Simulation summary

## Ni2Al3 (P-3m1), Re migration by the vacancy mechanism, on Ni's site, paired with a vacancy of Ni
DFT-r2SCAN results
rhenium Bader net charge in the minimum-energy state: -3.93 e
m_Re, lowest-energy state: 0 μB
ΔV_rel (ground state): 5.0 Å³
closest Re-Al contact in the lowest-energy structure: 2.51 angstrom
closest Re-Ni contact in the lowest-energy structure: 2.84 angstrom

## TiB2 (P6/mmm), Re on Ti's site
DFT-r2SCAN results
Bader charge on Re: 0.60 e
magnetic moment on the Re atom: 0 μB
relaxation volume ΔV_rel: -1.0 Å³
shortest Re-B interatomic distance: 2.39 angstrom
shortest Re-Ti interatomic distance: 3.02 angstrom